When molybdenum disilicide (#139) (C11b structure, under a constant hydrostatic pressure of 4 GPa, in tension along [001], other stresses relaxed, stress and strain counted from the hydrostatic state) is calculated with DFT (r2SCAN) (remark: past the first instability in r2SCAN), the transverse strain ε_[100] under an applied tensile strain of 12.5% is -2.1 %, the transverse strain ε_[100] under an applied tensile strain of 15% is -2.5 %, the transverse strain ε_[100] under an applied tensile strain of 17.5% is -2.8 %, the transverse strain ε_[100] under an applied tensile strain of 20% is -3.1 % and the transverse strain ε_[100] under an applied tensile strain of 22.5% is -3.4 %.
We ran r2SCAN ΔSCF on r2SCAN+rVV10 geometries on an N atom (in C6H18N3Si; bonded to 2 C and Si, and to Al of the surface; one of 2 alike) of reacted SiH(NMe2)3 (split into C6H18N3Si (on Al and Ni) and H (on Ni)) on bare NiAl (110) substrate (coverage 1.08 per nm²) (remark: its lab check passed, but had no case like this; other products may be lower; the hole is probably overscreened in this small cell) and found that its N 1s binding energy (referenced to the Fermi level, calibrated to one measured line) is 399.30 eV.
When an O dangling bond (backed by one Si) with F in place of the O (charge 0; 3.3 Å into the amorphous SiO2 from the interface at the Si face (0001) of 4H-SiC; nearest its centre are F at 0.0 Å, Si at 1.6 Å and O at 2.6 Å) in a stack of 4H-SiC with SiO2 films on its polar faces is calculated with PBEsol on HSE06 geometries (remark: atoms' shifts narrowly missed their lab check; one small model of the interface), the defect-induced initial-state Si 2p core-level shift for one atom 3.9 Å from the defect center is 0.11 eV.
When Si2H6 on acac-precovered Ir(111) (1.9 acac/nm²) (1.61 nm² cell, acac: acetylacetonate) is calculated with rev-vdW-DF2 (remark: this method missed its lab check on clean surfaces; an adsorbed state may be short-lived; only a state on top of the layer, and a chemisorbed one may have been missed; it may split as it lands), the ΔE_ads (negative for stable adsorption) is -0.25 eV.
When an ordered monolayer of the phosphonic acid C4H11O3P (R-PO(OH)2 → RPO3H* + ½ H2, R = butyl) on bare Mo(110) substrate is calculated with r2SCAN+rVV10 on rev-vdW-DF2 geometries (remark: not checked against measurements; a small difference, which magnifies errors), the differential reaction energy per molecule from 3.58 to 4.09 molecules/nm² (negative = favorable) is -3.6 eV and the differential reaction energy per molecule from 4.09 to 4.77 molecules/nm² (negative = favorable) is -4.2 eV.
We ran LAK ΔSCF on r2SCAN geometries on an In atom (neighbours O at 2.13, 2.13, 2.22 and 2.28 Å; H at 1.77 Å; nearest metal Zn at 3.19 Å; 1.77 Å from the defect) at an O vacancy holding one H (charge -1; as H on metal; the missing O was bonded to 1 In, 1 Ga and 2 Zn; nearest metals Ga at 1.7 Å, Zn at 1.9 Å, In at 2.4 Å, Zn at 2.5 Å and Ga at 3.5 Å) in a-InGaZnO4 (cooling rate 3 K/ps) (remark: not checked against measurements; a learned potential made the glass; it may ionize in a larger cell; metals trap two of the electrons, and in HSE06 such forms are almost never as stable as charge +1; without the cell's charged background, about 0.2 eV higher per unit of positive charge) and found that its ΔEB(In 3d) with respect to the pristine-film In average is -0.22 eV.
We ran r2SCAN ΔSCF on r2SCAN+rVV10 geometries on a surface C atom (bonded to 3 H, and to N of the adsorbate; 0.4 Å below the adsorbate-free surface's top heavy atom) beside reacted N2O (turned into CH3N2O (with CH3 from the slab, on Si)) on α-cristobalite SiO2(101) surface with 2.4 OSi(CH3)3 and 2.4 OH groups per nm² (coverage 0.61 per nm²) (remark: its lab check passed, but had no case like this; one of several forms of this termination; other products may be lower) and found that its C 1s core-level binding energy (CLBE, from the surface's pre-adsorption vacuum level, aligned to one measured peak) is 290.74 eV.
When OH⁻-mediated Si–N bond breaking in the SiH(OH)2-NHSiH3 cluster model of silicon nitride in water (3 further explicit waters, etchant at 1 mol/L, associative path) is calculated with ωB97M-V/SMD//B3LYP-D4 (remark: this method missed its lab check; ωB97M-V's Si-N barriers are far below those from measured etch rates), the electronic part (gas phase) of the Gibbs activation barrier at 25 °C is 59.2 kJ/mol, the implicit solvation contribution to the free energy barrier at 25 °C is -13.4 kJ/mol, the zero-point energy contribution to the Gibbs free energy of activation at 25 °C is -4.1 kJ/mol, the ΔH_therm contribution to ΔG‡(25 °C) is -4.8 kJ/mol and the −TΔS‡ at 25 °C is 11.1 kJ/mol.
We ran r2SCAN on r2SCAN+rVV10 geometries on a free-standing (110) slab of monoclinic (P21/c) ZrO2 with 8 cation layers (with 1 H2O taken up on each face per 39 Å² cell) (remark: the same calculation in r2SCAN+rVV10 missed its lab check) and found that its surface formation energy (mean of both faces, relative to the crystal and free H2O at 0 K) is 0.75 J/m2 and its average adsorption energy E_ads per H2O molecule, referenced to the clean slab (negative if favourable) is -1.794 eV.
We ran detailed balance with unit sticking on RPBE//rev-vdW-DF2 on CH3Br_ad on N-term. ε-TaN(10-11) (remark: the same calculation in rev-vdW-DF2 missed its lab check on binding energies) and found that its log₁₀ of the desorption rate coefficient in s⁻¹ at 200 °C is 9.6, its log₁₀ of the desorption rate coefficient in s⁻¹ at 300 °C is 10.5 and its log₁₀ of the desorption rate coefficient in s⁻¹ at 400 °C is 11.1.
We ran a collision-limit estimate on ωB97M-V//PBE0-D3(BJ) on the gas-phase reaction HfCl3Br → HfCl2Br + Cl (remark: not checked against measurements) and found that its log10 of an upper bound on the high-pressure rate constant in s⁻¹ at 200 °C is -38.2, its log10 of an upper bound on the high-pressure rate constant in s⁻¹ at 300 °C is -28.6 and its log10 of an upper bound on the high-pressure rate constant in s⁻¹ at 400 °C is -21.8.
We ran ωB97M-V/SMD//B3LYP-D4 with no outer waters on the aqueous conversion of [AlF2(OH)(H2O)3] (octahedral, singlet) to [AlF2(OH)(H2O)] (tetrahedral, singlet) (balanced by liquid water) (remark: not checked against measurements) and found that its change in standard Gibbs free energy at 25 °C is -6.4 kJ/mol.
We ran transition-state theory on HSE06-D3(BJ)//r2SCAN+rVV10 on the reaction N-[C2H6ClSi]* + MoCl5 → N-MoCl4* + [C2H6ClSi]Cl at a full inhibitor layer of dichlorodimethylsilane (bound by SiMe2Cl2 + H* → SiC2H6Cl* + HCl; 2.6 per nm²), less one molecule per cell, on amorphous Si3N4 surface with 4.3 NH2 nm⁻² and 4.3 NH nm⁻² (1.16 nm² cell, gas at 10 Pa) (remark: not checked against measurements; a structure isn't fully relaxed; from a constrained structure, not a true saddle; its edge-sharing tetrahedra may be unusually reactive; one patch of a glass that a learned potential made; the slab has a lower form; with estimated vibrations) and found that its decadic logarithm of the rate coefficient in s⁻¹ for reaction out of the adsorbed state at 400 °C is -21.3.
When gaseous HfCl3(NEtMe)⁻ (doublet, anion of: trichloro(ethylmethylamido)hafnium) is calculated with ωB97X-D3(BJ), the zero-point energy correction is 3.066 eV.
When an In atom (bonded to 6 O; 3.93 Å from the defect) at an O vacancy (charge +2; the missing O was bonded to 1 In and 2 Ga; nearest metals Ga at 2.1 Å, In at 2.3 Å, Ga at 2.8 Å, In at 3.4 Å and Ga at 3.4 Å) in In-Ga-O in the amorphous phase (In:Ga at. ratio 3:1) is calculated with DFT (r2SCAN) (remark: such values missed their lab check, which had only other elements; a learned potential made the glass; includes a lasting rearrangement of the glass), the C_Q(¹¹⁵In) is -266 MHz and the electric field gradient asymmetry parameter is 0.26.
When Al (Fm-3m) is calculated with r2SCAN + Boltzmann transport, the phonon-limited electron mean free path at 295 K, calculated as ρλ divided by the phonon-limited resistivity is 24.7 nm and the current-weighted electron mean free path at 295 K is 27.0 nm.
When the reaction GeCl2(g) + H* → GeHCl2* (insertion in a surface bond) at a surface Si atom on H-passivated Si(001)-2×1 (2.36 nm² cell) is calculated with transition-state theory on HSE06-D3(BJ)//r2SCAN+rVV10 with a ωB97M-V cluster correction (remark: not checked against measurements), the log10(r/s⁻¹) per free site from the gas at 1 Torr and 400 °C is -4.5, the log10(r/s⁻¹) per free site from the gas at 1 Torr and 600 °C is -3.1, the log10(r/s⁻¹) per free site from the gas at 1 Torr and 800 °C is -2.2, the log10(r/s⁻¹) per free site from the gas at 1 Torr and 1000 °C is -1.6, the log10 of the rate constant (s⁻¹) for reaction from the adsorbed state at 400 °C is 2.8 and the log10 of the rate constant (s⁻¹) for reaction from the adsorbed state at 600 °C is 5.0.
When a freestanding 0.66-nm-thick (111)-oriented thin film of zirconium nitride (#225) (5 atomic layers, both faces Zr-terminated, 300 K, current along [1-21]) is calculated with DFT (r2SCAN) (remark: not checked against measurements; magnetic here, unlike the bulk, perhaps spuriously), the conductance per unit width in the ballistic limit (Fermi energy shifted by -0.2 eV) is 4.60 G₀/nm, the conductance per unit width in the ballistic limit (Fermi energy shifted by -0.1 eV) is 5.67 G₀/nm, the conductance per unit width in the ballistic limit (Fermi energy shifted by +0.1 eV) is 3.52 G₀/nm and the conductance per unit width in the ballistic limit (Fermi energy shifted by +0.2 eV) is 3.75 G₀/nm.
We ran r2SCAN on r2SCAN+rVV10 geometries on a surface Si atom (bonded to 4 Ni and Si, and to Cl of the adsorbate; 0.1 Å above the adsorbate-free surface's top heavy atom) beside reacted BCl3 (split into BCl2 (on Ni and Si) and Cl (on Si)) on bare Pnma-NiSi(010) (shortest cell edge along b) (coverage 0.89 per nm²) (remark: the thin slab distorts; the surface is metastable, as it has a lower form; other products may be lower) and found that its ground-state Bader charge of Si is 0.96 e and its Bader charge on Si in the core-hole state, including the charge of the hole is 0.17 e.
When CHCC adsorbed on the Si/Ti termination of Ti5Si3(0001) is calculated with r2SCAN+rVV10//rev-vdW-DF2 (remark: the same calculation in rev-vdW-DF2 missed its lab check; run without spin, with rev-vdW-DF2's change with spin added; the program warned about an electronic state), the formation energy (reference species: CH4(g), H2(g)) is 3.07 eV.
When the reaction H(g) + Cl* → HCl(g) (abstraction by a radical) at a surface Ge atom on Cl-covered Ge(001)-2×1 (2.56 nm² cell) is calculated with RPBE//r2SCAN+rVV10 (remark: r2SCAN+rVV10 missed its lab check on barriers), the Ea (relative to the adsorbed state) is 0.04 eV, the relative energy of the transition state (zero = separated reactants) is 0.13 eV, the Eb,rev referenced to the adsorbed products is 1.40 eV and the effective energy barrier including the desorption step (largest climb from any state to any later state) is 0.13 eV.
When the dissociative attachment process e + SnH3I → H⁻ + SnH2I in the gas phase is calculated with PBE0-D3(BJ)//ωB97X-D3(BJ) (remark: not checked against measurements), the thermodynamic threshold (T = 0 K) is 2.38 eV.
We ran r2SCAN+rVV10 on wurtzite-structure AlN containing 2.08 at.% lithium and 4.17 at.% silicon relative to total cations (stress-free, one quasi-random Al45Si2LiN48 cell) and found that its average QTAIM atomic charge of Al is 2.50 e, its average QTAIM atomic charge of Si is 3.15 e, its average QTAIM atomic charge of Li is 0.87 e and its average QTAIM atomic charge of N is -2.49 e.
When the gas-phase ion-pair formation e⁻ + Si(O)MeF → SiMeF⁺ + O⁻ + e⁻ is calculated with ωB97M-V//ωB97X-D3(BJ) (remark: not checked against measurements), the thermodynamic threshold (T = 0 K) is 13.45 eV.
We ran LAK on r2SCAN geometries on a Zn atom (bonded to 4 O; 2.53 Å from the defect) at interstitial H (charge +1; as a hydroxyl; nearest metals Zn at 2.5 Å, Zn at 2.5 Å, Zn at 2.5 Å, Zn at 2.9 Å and Ga at 2.9 Å) in Ga-Zn-O in the amorphous phase (Ga:Zn at. ratio 1:2) (remark: such values missed their lab check; a learned potential made the glass) and found that its QCC C_Q for Zn-67 is 27.0 MHz.
We ran RPBE ΔSCF on r2SCAN+rVV10 geometries on a C atom (in CH3Zn; bonded to 3 H and Zn) of reacted ZnMe2 (split into CH3Zn (on Co) and CH3 (on Si)) on CoSi2(111) without adsorbates, its outer trilayer consisting of one Co plane between two Si planes (coverage 0.91 per nm²) (remark: its lab check passed, but had no case like this; other products may be lower) and found that its C 1s binding energy (referenced to the Fermi level, calibrated to one measured line) is 283.06 eV.
We ran DFT (r2SCAN) on an In atom (bonded to 6 O; to 5 O without the defect; 3.35 Å from the defect) at an O vacancy (charge +2; the missing O was bonded to 2 In and 1 Zn; nearest metals Zn at 2.0 Å, In at 2.3 Å, In at 2.6 Å, Ga at 3.2 Å and Zn at 3.3 Å) in a-InGaZnO (In:Ga:Zn = 3:1:2) (remark: such values missed their lab check, which had only other elements; a learned potential made the glass) and found that its C_Q(¹¹⁵In) is 296 MHz and its electric field gradient asymmetry parameter is 0.69.
We ran optB88-vdW//rev-vdW-DF2 on the reaction Al(CH3)Cl* → AlCl* + CH3* on Al/Rh-terminated RhAl(110) (remark: the same calculation in rev-vdW-DF2 missed its lab check) and found that its activation energy from the adsorbed reactant is 0.50 eV.
When an ordered monolayer of the phosphonic acid C12H27O3P (R-PO(OH)2 → RPO3H* + H*, R = dodecyl, H* on a surface anion) on TiO2 (anatase, (101) surface, no adsorbates) (3.45 molecules per nm², 2 per cell) is calculated with rev-vdW-DF2 (remark: not checked against measurements), the average reaction energy per adsorbate (uncoated surface and gas as reference, negative = favourable) is -3.04 eV and the grafting energy per unit area from the vapour onto the ungrafted surface (negative = favourable) is -10.5 eV/nm².
When GaEt3 adsorbed on fluorinated monoclinic HfO2(-111), with 18.3 F per nm² (coverage 0.76 per nm², intact) is calculated with rev-vdW-DF2//r2SCAN+rVV10 (remark: not checked against measurements; the surface is metastable, as it has a lower form), the binding energy to the surface (negative if bound) is -0.59 eV.
We ran DFT (r2SCAN) on a Ga atom (neighbours O at 1.83, 1.86, 1.88 and 1.91 Å; nearest metal Ga at 2.99 Å; 3.99 Å from the defect) at an O vacancy (charge +2; the missing O was bonded to 1 In and 2 Ga; nearest metals Ga at 2.6 Å, In at 2.7 Å, Ga at 3.1 Å, Ga at 3.3 Å and Zn at 3.4 Å) in amorphous In-Ga-Zn oxide (In:Ga:Zn = 1:4:1) (remark: not checked against measurements; a learned potential made the glass; includes a lasting rearrangement of the glass; without the cell's charged background, about 0.2 eV higher per unit of positive charge; with the core hole its sign may differ) and found that its initial-state Ga 1s core-level binding energy shift relative to the Ga average in the defect-free film is 0.37 eV and its Ga 1s BE shift (initial state only, same atom, defective minus pristine) is 0.22 eV.
We ran DFT-LDA on lanthanum- and yttrium-doped Pca2_1 Hf0.5Zr0.5O2 with the two dopants on 3.12% and 3.12% of the cation sites respectively and 1.56% of the O sites vacant for charge compensation (stress-free, one quasi-random Hf15Zr15LaYO63 cell, single domain, axis 1 the long one and 3 along the polarization as counted from fluorite) (remark: not checked against measurements) and found that its stiffness tensor element c11 is 393 GPa, its stiffness tensor element c22 is 375 GPa, its stiffness tensor element c33 is 368 GPa, its stiffness tensor element c23 is 126 GPa, its stiffness tensor element c13 is 128 GPa and its stiffness tensor element c12 is 160 GPa.